First-principles data

Compound  Space group  Functional  Remark  Conduction-band effective mass [m_e]
ZrSnI₅Cl  P1  GGA-PBEsol  -  0.41
RbNaS  P4₂/mmc  r²SCAN+rVV10  -  0.33
Ca2MgTeO6  C2/m  GGA-PBEsol  -  0.52
ZrLa₂MgO₆  R-3  r²SCAN  -  2.19
AuCd2InSe4  Cm  HSE  -  0.08
MgK₂SiS₄  I-42m  AM05  -  0.31
B3N2As  C222  HLE17  -  0.38
NiNb2O6  C2/m  GGA-PBEsol  doubtful  4.20
ordered Cd₀.₂₅Mg₀.₇₅O  Cmmm  mBJ  -  0.38
Nb₂MgO₆  C2/m  HSE  doubtful  1.58
Cd2GeSiAs4  I-4  TASK  -  0.08
LiBrF6  R-3m  GGA-PBEsol  doubtful: two programs disagree under PBEsol  2.72